Simulation summary

HSE06-D3(BJ)//r²SCAN+rVV10 predicts that the reaction Hf* + 4 F* + 4 H2(g) → Hf vacancy + HfH4(g) + 4 HF(g) at a top Hf atom (originally bonded to 6 F) on amorphous HfOF2 (1.39 nm² cell) (remark: r2SCAN+rVV10 missed its lab check on which materials etch; one site of one small amorphous model) has an overall reaction energy per atom removed of 11.35 eV.